Q: What does DD-r2SCAN give for Ge at the P position in gallium phosphide (net spin moment: 1 μB for charge 0, 0 μB for charge -1) (remark: from an extrapolated curve; such values missed their lab check)?
A: The Franck–Condon shift d_FC in charge state 0, from the geometry of charge state -1 is 0.12 eV and the Huang–Rhys factor for lattice relaxation after the charge-state change -1 → 0, evaluated in charge state 0 is 5.9.

Task: estimate the r2SCAN + harmonic transition-state theory result for defect-free O site near the all-amorphous interface of HfO2 on InGaZnO4 (5.6 Å into the amorphous HfO2 from interface 2, total charge +1, reaction: O-H → H on another O, sought towards the channel's middle) (remark: one path at one site in one model; only H's modes are counted; no tunnelling; not checked against measurements).
Answer: forward H/D kinetic isotope effect at 125 °C 3.6, forward H/D kinetic isotope effect at 400 °C 2.3, reverse-rate isotope ratio, H over D, at T = 125 °C 3.3 and reverse-rate isotope ratio, H over D, at T = 400 °C 2.2